First-principles data

[r²SCAN+rVV10] C₁₀H₉N₃O₂S (space group P-1, No. 2): electron DOS mass mde = 6.7 m₀, electron effective density of states (Nc) at 300 K = 4.3e+20 per cm³, energy separation between the two lowest conduction bands = 0.34 eV, mh = 5.3 m₀, valence band DOS mass = 5.1 m₀, effective density of states in the valence band at 300 K = 2.9e+20 per cm³
[r²SCAN+rVV10] C₁₀H₁₄N₄O₂ (space group Cc, No. 9): electron DOS mass mde = 4.1 m₀, electron effective density of states (Nc) at 300 K = 2.1e+20 per cm³, energy separation between the two lowest conduction bands = 0.11 eV, mh = 7.9 m₀, valence band DOS mass = 7.2 m₀, effective density of states in the valence band at 300 K = 4.9e+20 per cm³
[DFT-r2SCAN] BiMgGaS₄ (space group Imma, No. 74): electron DOS mass mde = 0.25 m₀, electron effective density of states (Nc) at 300 K = 3.1e+18 per cm³, energy separation between the two lowest conduction bands = 0.91 eV, mh = 0.61 m₀, valence band DOS mass = 0.77 m₀, effective density of states in the valence band at 300 K = 1.7e+19 per cm³
[r²SCAN+rVV10] C₁₂H₁₀O₂ (space group P-1, No. 2): electron DOS mass mde = 4.6 m₀, electron effective density of states (Nc) at 300 K = 2.5e+20 per cm³, energy separation between the two lowest conduction bands = 0.07 eV, mh = 9.5 m₀, valence band DOS mass = 8.8 m₀, effective density of states in the valence band at 300 K = 6.5e+20 per cm³
[r²SCAN+rVV10] PbTe₂ (space group Pnnm, No. 58): electron DOS mass mde = 0.99 m₀, electron effective density of states (Nc) at 300 K = 2.5e+19 per cm³, energy separation between the two lowest conduction bands = 0.00 eV, mh = 0.47 m₀, valence band DOS mass = 1.3 m₀, effective density of states in the valence band at 300 K = 3.7e+19 per cm³
[r²SCAN+U] RbBe₂VF₈ (space group R-3, No. 148): electron DOS mass mde = 33 m₀, electron effective density of states (Nc) at 300 K = 4.8e+21 per cm³, ΔE to next CB (same spin) = 2.25 eV, ΔE from CBM to opposite-spin CBM = 1.28 eV, mh = 45 m₀, valence band DOS mass = 21 m₀
[r²SCAN+U] Tl2VF6 (space group C2/m): electron DOS mass mde = 7.0 m₀, electron effective density of states (Nc) at 300 K = 4.6e+20 per cm³, ΔE to next CB (same spin) = 0.00 eV, ΔE from CBM to opposite-spin CBM = 0.78 eV, mh = 7.8 m₀, valence band DOS mass = 6.8 m₀
[DFT-r2SCAN] KCoVSe₃ (space group P2₁/m, No. 11): electron DOS mass mde = 11 m₀, electron effective density of states (Nc) at 300 K = 9e+20 per cm³, ΔE to next CB (same spin) = 0.00 eV, mh = 4.1 m₀, valence band DOS mass = 6.9 m₀, effective density of states in the valence band at 300 K = 4.6e+20 per cm³
[r²SCAN+rVV10] C13H14ClN3O2 (space group P21): electron DOS mass mde = 8.0 m₀, electron effective density of states (Nc) at 300 K = 5.6e+20 per cm³, energy separation between the two lowest conduction bands = 0.00 eV, mh = 10 m₀, valence band DOS mass = 7.6 m₀, effective density of states in the valence band at 300 K = 5.3e+20 per cm³
[r²SCAN+rVV10] Sr₂Si₂Se₅ (space group P2₁/c, No. 14): electron DOS mass mde = 2.1 m₀, electron effective density of states (Nc) at 300 K = 7.7e+19 per cm³, energy separation between the two lowest conduction bands = 0.00 eV, mh = 1.4 m₀, valence band DOS mass = 2.0 m₀, effective density of states in the valence band at 300 K = 7.2e+19 per cm³
[r²SCAN+U+rVV10] FeSCl₇ (space group P2₁/c, No. 14): electron DOS mass mde = 10 m₀, electron effective density of states (Nc) at 300 K = 8e+20 per cm³, ΔE to next CB (same spin) = 0.00 eV, mh = 20 m₀, valence band DOS mass = 13 m₀, effective density of states in the valence band at 300 K = 1.2e+21 per cm³
[r²SCAN+U] LiW₆CCl₁₈ (space group P1, No. 1): electron DOS mass mde = 7.7 m₀, electron effective density of states (Nc) at 300 K = 5.3e+20 per cm³, ΔE to next CB (same spin) = 0.00 eV, ΔE from CBM to opposite-spin CBM = 0.01 eV, mh = 37 m₀, valence band DOS mass = 8.7 m₀
[DFT-r2SCAN] La₃Cd₂Sb₃O₁₄ (space group R-3m, No. 166): electron DOS mass mde = 0.38 m₀, electron effective density of states (Nc) at 300 K = 5.9e+18 per cm³, energy separation between the two lowest conduction bands = 1.84 eV, mh = 2.0 m₀, valence band DOS mass = 3.7 m₀, effective density of states in the valence band at 300 K = 1.8e+20 per cm³
[DFT-r2SCAN] Ba₂La₂Si₄O₁₃ (space group P-1, No. 2): electron DOS mass mde = 24 m₀, electron effective density of states (Nc) at 300 K = 2.9e+21 per cm³, energy separation between the two lowest conduction bands = 0.03 eV, mh = 20 m₀, valence band DOS mass = 12 m₀, effective density of states in the valence band at 300 K = 1.1e+21 per cm³
[r²SCAN+U] AlCrO₃ (space group R-3, No. 148): electron DOS mass mde = 17 m₀, electron effective density of states (Nc) at 300 K = 1.7e+21 per cm³, ΔE to next CB (same spin) = 0.02 eV, mh = 12 m₀, valence band DOS mass = 21 m₀, effective density of states in the valence band at 300 K = 2.4e+21 per cm³
[r²SCAN+rVV10] C8H8Cl2O6 (space group P21/c): electron DOS mass mde = 5.4 m₀, electron effective density of states (Nc) at 300 K = 3.2e+20 per cm³, energy separation between the two lowest conduction bands = 0.13 eV, mh = 5.0 m₀, valence band DOS mass = 4.8 m₀, effective density of states in the valence band at 300 K = 2.6e+20 per cm³